GLLB-SC gives MgCd2HgSe4 (space group Pmm2) (+3% uniaxial strain along [010], other dimensions held) a mean electron mass of 0.11 m_e.

GLLB-SC predicts that Ge₄S₂SeTe (space group No. 6) has a mean electron mass of 0.51 m_e.

DFT (PBE) predicts that cristobalite-type boron phosphate (space group No. 82) (-1% uniaxial strain along [110]) has a mean electron mass of 0.58 m_e.

LDA+U predicts that Ba₂TiPbO₆ (space group No. 38) (+1.5% biaxial strain in the (001) plane) has a mean electron mass of 0.39 m_e.

DFT (PBE) gives LuInGa₂O₆ (space group No. 164) a mean electron mass of 0.28 m_e.

DFT (r2SCAN) gives Ga₂InN₃ (space group No. 146) (+0.8% uniaxial strain along [0001]) a mean electron mass of 0.12 m_e.

DFT (LDA) gives LaScAl₂O₆ (space group No. 44) a mean electron mass of 1.59 m_e.

DFT (LDA) predicts that In₃Al₃PAs₅ (space group No. 156) has a mean electron mass of 0.06 m_e.

DFT (PBEsol) gives low kalsilite (KAlSiO₄) (-3% biaxial strain in the (11-20) plane, other dimensions held) a mean electron mass of 0.49 m_e.

r2SCAN+rVV10 predicts that MnSbS₃ (space group No. 148) has a mean electron mass of 1.00 m_e.

revTPSS gives InGa2AlO6 (space group R3) (+1.2% biaxial strain in the (0001) plane) a mean electron mass of 0.23 m_e.

DFT (r2SCAN) gives NaLiAg₂In₄S₈ (space group No. 5) (+3% biaxial strain in the (001) plane) a mean electron mass of 0.22 m_e.

DFT (PBEsol) predicts that layered α-lithium aluminum oxide has a mean electron mass of 0.52 m_e.

DFT (PBEsol) gives TiNiGe half-Heusler a mean electron mass of 0.89 m_e.

DFT (PBE) gives ZrTi₃O₈ (space group No. 10) (+1.5% biaxial strain in the (100) plane) (remark: doubtful) a mean electron mass of 1.01 m_e.

DFT (LDA) gives Mg₃Ga₂O₅Cl₂ (space group No. 139) a mean electron mass of 0.40 m_e.

LAK predicts that MnSe₂O₆ (space group No. 14) (remark: doubtful) has a mean electron mass of 1.19 m_e.

DFT (LDA) predicts that NaLiTa₂O₆ (space group No. 225) has a mean electron mass of 0.39 m_e.

DFT (r2SCAN) gives CdMg₄O₅ (space group No. 119) (+0.8% biaxial strain in the (001) plane) a mean electron mass of 0.40 m_e.

DFT (r2SCAN) predicts that TaVO5 (space group Pnma) (-1.2% biaxial strain in the (001) plane) has a mean electron mass of 0.73 m_e.

When SrTiO3 (phase not stated) is measured, the electron mass is 4.9 m_e (5.3e+20 carriers per cm³, 4.2 K, density-of-states, all ellipsoids, n-type hydrogen-reduced, magnetic susceptibility). DFT (PBEsol) gives STO (SrTiO₃) (space group No. 194) a mean electron mass of 0.62 m_e.

DFT (r2SCAN) gives InGaN2 (space group R3m) a mean electron mass of 0.07 m_e.

PW91 gives GeSi₂O₆ (space group No. 21) (at 12 GPa) a mean electron mass of 0.57 m_e.

MS2 predicts that Sc₂InN₃ (space group No. 164) (at 3 GPa) has a mean electron mass of 0.53 m_e.